Computed values

Crystal, Symmetry, Case, Theory, Remark, Result
cubic diamond (carbon), -, "Cl_C defect, charge +1", PBEsol, "from a small supercell, whose images affect the defect strongly; the force constants are rough", stretching force constant between Cl and C (the 3 nearest C) 6.9 eV/Å²; stretching force constant between Cl and C (the 4th nearest C) 7.7 eV/Å²
tetragonal vanadium trialuminide (VAl₃), I4/mmm, "(102) surface plane, axes: 3.8 × 3.8 × 8.3 Å", r²SCAN+rVV10//rev-vdW-DF2, not checked against measurements, surface energy 2.23 J/m2